Calculated properties

- ditungsten carbide (Pnnm): DFT (r2SCAN) imaginary part of the dielectric constant due to interband transitions at 3 eV 16, imaginary part of the dielectric constant due to interband transitions at 5 eV 13
- UMnKS₃ (Cmcm): hybrid DFT (HSE06) calculated bandgap energy 0.00 eV
- Ba₂TeO₅ (C2): DFT (r2SCAN) CBM effective mass 0.61 m_e
- Pd4Pt7Cu (P-3m1): DFT (r2SCAN) average partial charge on palladium by Bader partitioning 0.10 e, average partial charge on platinum by Bader partitioning -0.11 e, average partial charge on copper by Bader partitioning 0.37 e
- Li₃VH₂P₂O₉ (C2/m): r2SCAN+U shifted to the HSE06 gap direct absorption onset at α = 1 μm⁻¹ 3.49 eV, calculated absorption threshold measured from the band-gap energy 0.04 eV, direct absorption onset at α = 10 μm⁻¹ 5.18 eV, coefficient of direct absorption for 589 nm light 0.00 per μm, photovoltaic efficiency limit of a 0.5 μm film from direct optical transitions 0.8 %
- C₂H₁₂FFeN₆O₈S₂ (C2/c): r2SCAN+rVV10 shifted to the HSE06 gap static refractive index n(0) 1.63, high-frequency dielectric constant 2.67, refractive index n (λ = 589 nm) 1.66, long-wavelength birefringence 0.129, birefringence value (Δn) at λ = 589 nm 0.137, V_d 27
- Ca2LaGa3 (Cmmm): DFT (r2SCAN) Ca 3d partial density of states at the Fermi level per eV per Ca atom 0.24, La 5d partial density of states at the Fermi level per eV per La atom 0.57, La 4f partial density of states at the Fermi level per eV per La atom 0.099, Ga 4s partial density of states at the Fermi level per eV per Ga atom 0.037, Ga 4p partial density of states at the Fermi level per eV per Ga atom 0.38
- Sc4Pd2Al (R-3m): DFT (r2SCAN) distance between the nearest scandium and palladium atoms 2.74 Å, distance between the nearest scandium and aluminum atoms 2.91 Å
- BiMgK (P4/nmm): r2SCAN+rVV10 hull distance 0.0 meV per atom, energy of cohesion 2.38 eV per atom, ρ 4.57 g cm⁻³, ΔH_f (incl. SOC) -0.599 eV per atom
- BiPd₂Ti (P4/mmm): DFT (r2SCAN) average partial charge on titanium by Bader partitioning 1.54 e, average partial charge on palladium by Bader partitioning -0.83 e, average partial charge on bismuth by Bader partitioning 0.13 e
- SmGdV2O8 (I-4m2): DFT (r2SCAN) CBM effective mass 1.20 m_e
- CuMg₁₁La (C2/m): DFT (r2SCAN) wavelength of the reflectance dip 440 nm, minimum reflectance of the dip 72 %